Calculations on a two-dimensional crystal of Mo2VSe6 (space group #8) (1 ML) with r2SCAN+rVV10 yield a magnetic moment of 0.11 μB per atom.
With LDA, we obtain for a Zr3C(11-20) slab (space group #166) (d_slab = 8.1 Å) (remark: doubtful: it includes the strain energy of another functional's geometry) a surface energy γ of 2.23 J/m².
With r²SCAN, we obtain for a substitutional Ag impurity at the Sn site in 4H-tin disulfide (space group #186) (1 of 8 replaced) (remark: doubtful: the moment doesn't fit the electron count, so bands are partly filled on this k-mesh) a net magnetic moment of the simulation cell (spin only) of 0.800 Bohr magnetons and a maximum atom-resolved spin moment of 0.146 Bohr magnetons.
Calculations on a calcium nitride chloride(11-20) slab (space group #194) (d_slab = 3.6 Å) with r2SCAN+D3(BJ) (remark: doubtful: the result may owe much to the strain of another method's geometry) yield an ionisation energy of 2.87 eV.